When HI adsorbed on the fluorinated α-Al₂O₃(0001) surface with a bridging F density of 15.3 nm⁻² (molecular adsorbate, areal density 0.73 nm⁻²) is calculated with r2SCAN+rVV10 (remark: not checked against measurements), the adsorption energy (negative if bound) is -0.16 eV.

We ran r2SCAN+rVV10 on Pca2_1 ZrO₂:(Y,Sc) with 6.25% Y and 6.25% Sc on the cation sublattice and 3.12% charge-compensating V_O on the O sublattice (zero stress, single Zr₂₈Y₂Sc₂O₆₂ SQS, homogeneous polarization switching via the tetragonal phase) (remark: not checked against measurements; a more distorted form of the stress-free polar phase is lower; the tetragonal structure is distorted; the reversed state isn't stable) and found that its barrier to the t-phase is 19.2 meV per formula unit.